{"compound": "K2CoF2Br2", "space_group": "C2/m", "system": "+2% biaxial strain in the (001) plane", "method": "optB88-vdW", "calculated VBM–CBM gap [eV]": 0.27}
{"compound": "gallium aluminum nitride (Ga₄Al₃N₇)", "space_group": "R3m", "method": "HISS", "calculated VBM–CBM gap [eV]": 4.60}
{"compound": "cubic Si₃N₄", "system": "+3% uniaxial strain along [111]", "measured": "unstrained Si3N4 (c (cubic), Fd-3m): band gap = 4.8 eV", "method": "HLE17", "calculated VBM–CBM gap [eV]": 3.97}
{"compound": "Ta₄Mo intermetallic", "space_group": "R3̄m", "method": "MACE-MPA-0 (machine-learned potential)", "remark": "without LO-TO splitting", "highest-frequency Γ mode without LO–TO splitting [cm⁻¹]": 177}
{"compound": "Sn₃GeS₈", "space_group": "C2", "method": "GGA-PBEsol", "bulk elastic modulus [GPa]": 14}
{"compound": "SNF", "space_group": "P4̄2₁c", "system": "at 4 GPa", "method": "r²SCAN+rVV10", "calculated VBM–CBM gap [eV]": 3.55}
{"compound": "BaSbAuTe3", "space_group": "P21/m", "method": "GGA-PBEsol", "V/N [A^3/atom]": 32.1}
{"compound": "BaSrSeSO8", "space_group": "P3m1", "method": "MACE-MPA-0 (machine-learned potential)", "remark": "doubtful: the cell and its end members may not have kept one structure", "enthalpy of mixing ΔH_mix from the P3̄m1 end members BaSrS₂O₈ and BaSrSe₂O₈ [meV per atom]": 6.988}
{"compound": "Ga5AlP6", "space_group": "Pmm2", "method": "GGA-PBEsol", "calculated smallest valence-to-conduction band gap at the same k-point [eV]": 1.482}
{"compound": "TaVGa₂ intermetallic", "space_group": "Amm2", "system": "+1.6% biaxial strain in the (001) plane, other dimensions held", "method": "HSE", "density of states within about 0.2 eV of the Fermi energy [states/eV per atom]": 0.222, "avg. Fermi velocity vF [10⁵ m/s]": 3.852, "strain energy per atom [meV per atom]": 9.281, "direction-averaged in-plane stress σip (positive for tension) [GPa]": 5.822}
{"compound": "TiCuAl intermetallic", "space_group": "Imma", "method": "BEEF-vdW", "magnetization M [μB per atom]": 0.37}
{"compound": "SO₂", "space_group": "Aea2", "system": "at 2 GPa", "method": "r²SCAN+D3(BJ)", "calculated smallest valence-to-conduction band gap at the same k-point [eV]": 3.451}